{"formula": "CHOF₃", "sg": "Cmc2₁, No. 36", "xc": "the Bethe-Salpeter equation for an X-ray absorption spectrum (on r2SCAN's bands)", "cross-section at the first peak of the C K edge by the Bethe-Salpeter equation [Mb]": 23.2}
{"formula": "CO2", "sg": "R-3m", "xc": "the Bethe-Salpeter equation for an X-ray absorption spectrum (on r2SCAN's bands)", "cross-section at the first peak of the C K edge by the Bethe-Salpeter equation [Mb]": 17.6}
{"formula": "Ba₃Si₄C₂", "sg": "I4/mcm, No. 140", "case": "element: C", "xc": "the Bethe-Salpeter equation for an X-ray absorption spectrum (on r2SCAN's bands)", "cross-section at the first peak of the C K edge by the Bethe-Salpeter equation [Mb]": 3.90}